Computed values

compound, system, theory, remark, ¹⁷O quadrupolar coupling constant C_Q [MHz], EFG asymmetry parameter η
glassy InGaZnO4, "O atom (bonded to 2 In and 1 Ga at 1.86 to 2.31 Å), no defects, quench #3", r²SCAN, such values missed their lab check; a learned potential made the glass, 3.69, 0.41